At the PBEsol + defect scattering theory level, a substitutional Si impurity at the Cu site (Si(Cu)) in AlCu (C2/m) (Cu sublattice 4i, first neighbor Al, first-neighbor distance 2.49 Å, cell choice β = 125°) (remark: not checked against measurements) shows an isotropic average of the dilute-limit defect resistivity per at.% of 7.24 μΩ cm per at.%. At the harmonic transition-state theory on RPBE//rev-vdW-DF2 level, the reaction CH3C(CH2)C(CH2)(CH3)O* → CH3C(CH)C(CH2)(CH3)O* + H* on Ru(0001) shows a log10(k_f/s⁻¹) at 200 °C of 9.6, a log10(k_f/s⁻¹) at 300 °C of 10.2, a log10(k_f/s⁻¹) at 400 °C of 10.7 and a common logarithm of the rate constant of the back reaction in s⁻¹ per site, at 300 °C and unit coverages of 7.8. At the r2SCAN+rVV10 level, the reaction O(surface) + F2(g) → 2 F(surface) + 1/2 O2(g) on reconstruction of the F-bearing fluorinated (-111) facet of m-HfO2, with 2.3 O removed per nm² and 2 F put in place of each (1.31 nm² slab cell) (remark: not checked against measurements; a rebuilt layer, which a real surface needn't reach) shows a mean reaction energy between zero coverage and this coverage of -4.57 eV. At the ωB97M-V//ωB97X-D3(BJ) level, the gas-phase dissociative electron attachment e⁻ + TeCl(NEtMe) → Te(NEtMe)⁻ + Cl (remark: not checked against measurements) shows a thermochemical reaction threshold ΔE(0 K) of 1.10 eV. According to RPBE, a near-interface Si dangling bond with three C back-bonds at Al2O3/4H-SiC(0001) (0.9 Å into the 4H-SiC from interface 1, the Si face, (0001), of 4H-SiC against Al2O3, total charge 0, reaction: Si• + H2 → Si-H + H) (remark: one path at one site in one model; a doubtful saddle; no saddle lies above both ends; the H2 is bound to the site; the same calculation in HSE06 missed its lab check) has a barrier for the forward reaction of 0.32 eV. According to ωB97X-D3(BJ), gaseous SnCl3Br (name: bromotrichlorotin) has a central atom–ligand distance d(Sn–Cl) of 2.279 angstrom, a Sn–Br distance of 2.413 angstrom, an angle subtended at Sn by Br and Cl of 110 deg and a Cl-Sn-Cl bond angle of 109 deg. At the ωB97M-V without VV10//ωB97X-D3(BJ) level, gaseous RhF2 (name: rhodium difluoride) (remark: not checked against measurements) shows a rotationally averaged electronic polarisability in the static limit of 4.50 Å³. At the DD-RSH-CAM level, Cr at an interstitial site (Cr(i)) in HfZrO4 (HZO) (Cmmm) shows a nearest-neighbour distance d_NN of Cr (neighbour: O), charge +4 of 1.80 angstrom, a nearest-neighbour distance d_NN of Cr (neighbour: O), charge +3 of 1.89 angstrom, a nearest-neighbour distance d_NN of Cr (neighbour: O), charge +2 of 1.92 angstrom, a nearest-neighbour distance d_NN of Cr (neighbour: O), charge +1 of 1.95 angstrom and a nearest-neighbour distance d_NN of Cr (neighbour: O), charge 0 of 1.97 angstrom.